Crystal; Symmetry; Case; Functional; Result
W₂MoO₈; Amm2, #38; vanadium replacing W (7-fold site), substituted fraction x = 1/6; r2SCAN; "a-axis lattice constant 3.758 Å; cell parameter along the b axis 6.507 Å; length of lattice vector c 10.17 Å; average bond length at the dopant site (7 nearest neighbors) 2.035 Å; change in average atomic volume -0.815 %"
VPO5; -; neutral V-on-P antisite in a sheet, 28-atom cell; HSE06; "calculated largest gap near EF 3.296 eV; calculated energy gap between occupied and unoccupied states 3.296 eV"